When the reaction Ru(EtCp)(dmpd)* → Ru(CH3C(CH)CHC(CH2)CH3)(EtCp)* + H* on Ru(0001) precovered with 5.0 H per nm² (1.59 nm² cell, dmpd: 2,4-dimethylpentadienyl) is calculated with rev-vdW-DF2 (remark: this method missed its lab check on clean surfaces' barriers; the search may have missed a lower arrangement of the layer; any barrier to entering the layer is left out), the E_TS relative to the gas-phase reactant is -0.99 eV.